Simulation summary

Calculations on KCd3Cl7·4H2O (P21/m) with r2SCAN+rVV10 yield an effective electron mass in the b direction of 0.41 m_0, an electron effective mass along a direction 18° from [100] of 0.42 m_0 and an electron m* at 18° relative to the a–b plane normal of 0.50 m_0.